According to r²SCAN, a neutral Sr vacancy (site 1 of 3) in Sr3CaAg4 [P4/mmm] (32-atom cell) has a density of states within about 0.4 eV of the Fermi energy of 0.675 states/eV per atom.

According to HSE06, Hf2RuAu6(001) surface [C2/m, #12] (12.4 Å thick layer) has a density of states within about 0.2 eV of the Fermi energy of 0.249 states/eV per atom.

At the PBEsol level, CdInSbSe [R3m, #160] (remark: without LO-TO splitting) shows a highest Γ-point phonon frequency of 185 cm⁻¹.

According to PBEsol+D3, the (010) surface of BaMgSi [Pnma] (7.1 Å film) has a WF of 2.6 eV.